{"formula": "tetragonal Pb3Cd4Te5F4", "sg": "P-4m2, no. 115", "xc": "r2SCAN+rVV10", "volume [Å³ per atom]": 26.9}
{"formula": "CaSO4(010)/CaO(100) interface", "xc": "r2SCAN+rVV10", "ideal work of separation (W_sep) [J/m^2]": 0.530, "smallest cross-interface atomic separation [Å]": 2.33, "interface dipole Δ [eV]": 0.614}
{"formula": "Fm-3m BaO(100) on I4/mmm Rb2CaH4(001)", "xc": "r2SCAN+rVV10 with HSE06 band edges", "band offset VBM(BaO) − VBM(Rb2CaH4) [eV]": 0.536, "band offset CBM(BaO) − CBM(Rb2CaH4) [eV]": -0.664}
{"formula": "Pnma SrSnO3(001) on I-42d CuInSe2(110)", "xc": "r2SCAN+rVV10 with HSE06 band edges", "band offset VBM(SrSnO3) − VBM(CuInSe2) [eV]": -2.45, "band offset CBM(SrSnO3) − CBM(CuInSe2) [eV]": 0.381}
{"formula": "tetragonal ZnGa6GeP8", "sg": "P-42m, no. 111", "xc": "r²SCAN", "volumetric mass density [g cm⁻³]": 4.14, "energy relative to competing phases [meV per atom]": 4, "E_coh [eV atom⁻¹]": 3.55}
{"formula": "rhombohedral V3N2", "sg": "R-3c, no. 167", "xc": "r2SCAN+rVV10", "enthalpy of formation [eV atom⁻¹]": -1.21}
{"formula": "Au(110)/AlInAs2(100) [zincblende (110)] interface", "xc": "r2SCAN+rVV10", "smallest cross-interface atomic separation [Å]": 2.46, "interface dipole Δ [eV]": 0.413}
{"formula": "orthorhombic Bi2Ga4O9", "sg": "Pbam, no. 55", "xc": "r²SCAN", "volumetric mass density [g cm⁻³]": 7.14, "energy relative to competing phases [meV per atom]": -21, "E_coh [eV atom⁻¹]": 4.61}
{"formula": "W(110) bonded to ScPO4(100)", "xc": "r2SCAN+rVV10", "remark": "this method failed a lab check: a work of adhesion's change between two substrates", "separation work [J/m^2]": 1.07, "interfacial work of adhesion (bounded above by 2γ of the metal) [J/m^2]": 1.07, "θ_c [°]": 137}
{"formula": "β-Ga1.5In0.5O3/β-In0.25Al0.75GaO3 (substrate: β-In0.25Ga1.75O3(−201))", "xc": "a dielectric-dependent hybrid+SOC", "band offset CBM(β-In0.25Al0.75GaO3) − CBM(β-Ga1.5In0.5O3) [eV]": 0.602, "calculated band gap E_g of β-Ga1.5In0.5O3 [eV]": 4.54, "calculated band gap E_g of β-In0.25Al0.75GaO3 [eV]": 5.32}
{"formula": "tetragonal NaCdZnAlS4", "sg": "I-4, no. 82", "xc": "r²SCAN", "enthalpy of formation [eV atom⁻¹]": -1.13}
{"formula": "Zr3P", "sg": "Pnma", "case": "(301) surface", "xc": "r²SCAN", "surface energy per unit area [J/m^2]": 1.88}